Computed values

According to rev-vdW-DF2, a 3-atom Ag cluster on monolayer WS2 (lowest form found, unreacted with the surface) (remark: the same calculation in r2SCAN+rVV10 missed its lab check) has a −E_form per atom of the adsorbed cluster, relative to isolated adatoms (positive = stable) of 0.74 eV, a binding energy of one atom to the rest of the adsorbed cluster, relative to an isolated adatom (positive if bound) of 0.97 eV, an energy per atom above the bulk-metal reference of 1.45 eV and an Eb = (E_slab + n E_atom − E_cluster/slab)/n of 1.31 eV.
According to RPBE-D3//r²SCAN+rVV10, dried amorphous SiO₂ with strained, exposed Si sites, 1.4 free OH/nm² and adsorbed PH₃ (coverage 0.69 per nm², intact) (remark: the same calculation in r2SCAN+rVV10 missed its lab check; one small patch, and a learned potential made the glass; the surface is metastable, as it has a lower form) has an energy of adsorption, negative when adsorption is favorable of -0.58 eV.
At the r²SCAN+rVV10 level, the etch step (*Si)2Si(OH)2 + HF(g) → (*Si)SiF(OH)2 + *SiH (HF breaking the Si-Si back bond; once the site has reacted with 1 H2O) on Si(111), with one H on each top Si atom (1.15 nm² cell) (remark: not checked against measurements) shows an adsorption energy E_ads prior to reaction, with negative values for exothermic adsorption of -0.53 eV and a reaction energy ΔEr from the isolated reactants to the product of -1.22 eV.
At the transition-state theory on rev-vdW-DF2//r²SCAN+rVV10 level, the reaction O-H* + GeH4 → O-GeH3* + H2 on amorphous Al₂O₃ surface with an OH density of 7.2 nm⁻² (1.11 nm² cell, gas at 10 Pa) (remark: this method missed its lab check on sticking probabilities; a higher saddle may lie on the way; a lower path may exist; one patch of a glass that a learned potential made; other bonds change too; the slab has a lower form) shows a log10 kr (reverse reaction, kr in s⁻¹) at 250 °C of -5.2 and a log10 of the reaction probability per impingement at T = 250 °C of -16.4.
According to r²SCAN+rVV10, the reaction RuCp2 → C10H9Ru* + H* (by C-H scission, with the H going to the surface's N; RuCp2 = bis(cyclopentadienyl)ruthenium) at a full inhibitor layer of aniline (bound by aniline → C6H6N* + ½ H2; 4.5 per nm²), less one molecule per cell, on bare TiN(100) (1.78 nm² cell) has a length of the reacting H–N bond in the transition-state structure of 1.23 Å, a length of the reacting C–H bond in the transition-state structure of 1.54 Å and a length of the reacting C–Ti bond in the transition-state structure of 2.27 Å.
At the PBEsol ΔSCF on r²SCAN+rVV10 geometries level, an F atom (bonded to Al and Ru of the surface) of reacted HF (split into F (on Al and Ru) and H (on Ru)) on clean RuAl(110) (coverage 1.00 per nm²) (remark: its lab check passed, but had no case like this; other products may be lower) shows a F 1s binding energy (referenced to the Fermi level, calibrated to one measured line) of 684.30 eV.
At the rev-vdW-DF2 on r²SCAN+rVV10 geometries level, the reaction Si-O + HF → Si-F + H-O of one molecule with one Si-O bond in amorphous-phase Zn₂SiO₄ (at one 1.63 Å bond picked as typical, with the attacked Si bonded to 4 O, and the leaving O to 1 Si and 2 Zn at angles of 122° and 129° to the bond) (remark: the same calculation in r2SCAN+rVV10 missed its lab check on reaction energies; a learned potential made the glass; other bonds change too; the search is unsure in glasses with a metal) shows a ΔEr with respect to the isolated gas molecule and the empty glass host (exothermic if < 0) of -0.13 eV.
At the LAK on r²SCAN geometries level, a Ga atom (bonded to 4 O; 3.91 Å from the defect) at an O vacancy holding two H (charge +2; as one H on metal and a hydroxyl; the missing O was bonded to 2 Ga and 2 Zn; nearest metals Ga at 1.8 Å, Ga at 1.9 Å, Zn at 2.6 Å, Zn at 3.4 Å and Zn at 3.6 Å) in a-InGaZnO₄ at a low density of 5.24 g/cm³ (remark: such values missed their lab check; a learned potential made the glass; includes a lasting rearrangement of the glass) shows a ⁷¹Ga quadrupole coupling C_Q (eQV_zz/h) of 17.1 MHz.